First-principles data

[DD-r²SCAN] 4H-silicon carbide, phosphorus–magnesium defect pair (PC–MgSi), on the quasi-cubic site of C and the quasi-cubic site of Si, net spin 3 μB at charge +2 and 2 μB at charge +1 (remark: the spin is unsure; such values missed their lab check): emission FWHM at 0 K for electron capture in charge state +2 = 0.40 eV